Computed values

LiSbS in P2_1/m
functional: rSCAN
remark: doubtful: it includes the strain energy of another functional's geometry
ΔHf: -0.84 eV per atom

Al4NAs2Bi in I-4
functional: PET-OMAD-S (machine-learned potential)
Voigt–Reuss–Hill shear modulus: 36.14 GPa
VRH Young's modulus: 93.83 GPa
C11: 112.1 GPa
C12: 61.47 GPa
C13: 60.94 GPa
C33: 107.2 GPa

K3BrI2 in P-3m1
functional: SevenNet-l3i5 (machine-learned potential)
ΔHf: -1.68 eV per atom

Cd2Sn3O8 in C2/m, at 6 GPa
functional: r2SCAN0
calculated band gap: 4.43 eV

Al3B2As5 in Imm2
functional: evGW0@PBEsol
calculated band gap: 1.46 eV

LiYTe2 in P-3m1
functional: PET-OMat-S (machine-learned potential)
Voigt–Reuss–Hill shear modulus: 19.88 GPa
VRH Young's modulus: 48.71 GPa
C11: 65.16 GPa
C12: 18.52 GPa
C13: 11.84 GPa
C33: 53.34 GPa

Zr4TiNb3Ge4 in I-42m
functional: GGA-PBEsol
DOS near EF (about ±0.4 eV): 0.564 states/eV per atom
Voigt–Reuss–Hill shear modulus: 61.77 GPa
VRH Young's modulus: 163.3 GPa
frequency of the highest optical mode at Γ in the computed cell: 316.5 cm^-1
isotropic Poisson ratio (VRH): 0.322
longitudinal wave speed cL in a polycrystal: 5.588 km s⁻¹

ordered In0.75Al0.25As in I-42m
functional: B3LYP
calculated band gap: 1.21 eV

SrCaAuSb in F-43m, in the SrCaAuBi lattice
functional: PBE0
calculated band gap: 1.20 eV

Cr3N2 in R-3m
functional: r2SCAN meta-GGA
remark: doubtful
ΔHf: -0.39 eV per atom

CuAgGe2N2O2 in Pm
functional: GGA-PBEsol
static relative permittivity: 9.1

NbRuCu4 in F-43m
functional: GGA-PBEsol
ΔHf: -0.02 eV per atom